crystal & symmetry & case & theory & remark & result \\
\hline
a free-standing (100) film of 6 cation layers cut from non-polar orthorhombic (Pbcn) Hf0.5Zr0.5O2 & - & indexed on a 4.9 × 5.7 × 5.2 Å cell, Hf and Zr in alternate planes, at -3% biaxial strain, bare & r2SCAN+rVV10 & not checked against measurements; it may have no barrier to the lower form; only metastable & magnitude of the lateral cation–anion polar displacement at the film's mid-thickness 0.081 angstrom; absolute out-of-plane polar displacement of the cations with respect to the anions at mid-film 0.017 angstrom \\
diamond cubic Si & Fd-3m, #227 & bismuth–vacancy pair (E center) (BiSi–VSi), charge 0, spin 1/2, about Cs symmetry, nucleus: Si with 4 Si at 2.36 Å, 3.84 Å from the atom with the most spin, mean of 2 alike & r2SCAN on HSE06 geometries & the ground state is unsure; may be spin-contaminated; the isotropic part lacks core polarization & ²⁹Si isotropic hyperfine coupling constant -26.3 MHz; b(²⁹Si) (A∥ = a + 2b) -4.27 MHz \\
corundum (Al$_{2}$O$_{3}$) & - & nickel interstitial defect (Ni$_{\mathrm{i}}$), charge +2, spin 1, about S6 symmetry, nucleus: Al with 6 O at 1.83 to 2.03 Å, 3.69 Å from the atom with the most spin, mean of 6 alike & PBEsol on HSE06 geometries & the isotropic part lacks core polarization & a$_{iso}$(²⁷Al) 2.68 MHz; ²⁷Al anisotropic hyperfine constant b (A∥ = a + 2b) 0.61 MHz \\
rutile (TiO$_{2}$) & - & titanium-site iridium (IrTi), charge +2, spin 3/2, about D2h symmetry, nucleus: Ir with 6 O at 1.89 to 1.94 Å, part of the defect and with the most spin & PBEsol on HSE06 geometries & - & net unpaired spin inside the atomic Voronoi polyhedron 1.351 electrons \\
TaN & P-6m2, #187 & palladium interstitial migration & DFT (r2SCAN) & - & Bader atomic charge of palladium in the transition-state configuration -0.33 e; magnetic moment of Pd at the transition state 0 μB; transition-state relaxation volume 28.3 Å^3; d$_{min}$(Pd-N) at the TS 1.94 angstrom; d$_{min}$(Pd-Ta) at the TS 2.30 angstrom \\
a bilayer of SnSSe (S-Sn-Se from the bottom) on SnS2 in AbC BcA stacking & - & sites lettered from the bottom, anions in capitals, strained to a common lattice & HSE06 on r2SCAN+rVV10 geometries & not checked against measurements & valence band edge E$_{v}$ at the zone centre relative to the vacuum above the top surface -6.450 eV; share of the VBM partial charge density in layer 1 from the bottom 0.00 %; share of the VBM partial charge density in layer 2 from the bottom 100 %; CBM at M vs. vacuum (top surface) -4.945 eV; layer-projected weight of the conduction band minimum (CBM) on layer 1 from the bottom 34 %; layer-projected weight of the conduction band minimum (CBM) on layer 2 from the bottom 66 % \\
tetragonal P42/nmc Hf$_{0.5}$Zr$_{0.5}$O$_{2}$ co-doped with La on 6.25% of cation sites and H on 3.12% of anion sites & - & fully relaxed, single Hf$_{15}$Zr$_{15}$La$_{2}$O$_{62}$H$_{2}$ SQS & DFT (LDA) & the same calculation in r2SCAN+rVV10 missed its lab check; linear only in small fields & mean static k value at fixed strain 43.7; lowest principal low-frequency permittivity at constant strain, electronic plus ionic 22.5; intermediate principal clamped static permittivity ε^S 50.6; largest principal static dielectric constant at fixed strain 58.1 \\
amorphous indium zinc oxide with an atomic In:Zn ratio of 1:2 & - & O atom (bonded to 3 In and 1 Zn at 2.13 to 2.33 Å), quenched sample no. 7, free of defects & HSE06 on r2SCAN geometries & such values missed their lab check; a learned potential made the glass & ¹⁷O quadrupole coupling C_Q (eQV_zz/h) -3.10 MHz \\